Computed values

Q: What does harmonic transition-state theory on rev-vdW-DF2 give for the reaction O3* → O2* + O* on Ru(10-15) (remark: this method missed its lab check on barriers; it probably has a faster way to split; no saddle, as the path falls straight to the products; further bonds break past the saddle)?
A: The log10 of the forward rate coefficient in s⁻¹ at 200 °C is 10.1, the log10 of the forward rate coefficient in s⁻¹ at 300 °C is 10.5, the log10 of the forward rate coefficient in s⁻¹ at 400 °C is 10.7, the log10 of the reverse rate constant in s⁻¹ at 300 °C, per site at unit coverages is -17.9 and the log10 of the reaction probability per incident gas molecule at 300 °C is 0.0.

Q: What does optB88-vdW//rev-vdW-DF2 give for the reaction CH3CH* → CH2CH* + H* on Si-terminated NiSi2(111) (remark: the same calculation in rev-vdW-DF2 missed its lab check)?
A: The activation energy from the adsorbed reactant is 0.60 eV.